Calculated properties

WC predicts that YSc2InN4 (space group Cmmm) has a conduction-band effective mass of 0.29 m_e.
r2SCAN gives Cu2CrS4 (space group P-42m) (remark: doubtful: it includes the strain energy of another functional's geometry) a ΔHf of -0.45 eV per atom.
vdW-DF3-opt2 predicts that SrMg2La (space group P4/mmm) has a ΔHf of -0.08 eV per atom.
PBEsol predicts that MgZn5S2Se2Te2 (space group P1) has a ΔHf of -0.68 eV per atom.